At the r2SCAN meta-GGA level, D022 VPt3 shows a density of 17.91 g/cm³, an energy above competing phases of 5 meV/atom, a cohesive energy of 5.92 eV/atom and a states at Fermi level of 0.72 per eV per atom.
At the HSE06 hybrid DFT level, InGa2AlO6 [C2/c, monoclinic] shows a calculated band gap of 3.84 eV.